Simulation summary

## Zr4AlN2 (110) (Cmcm, No. 63)
PBEsol results
surface energy per unit area: 2.05 J/m²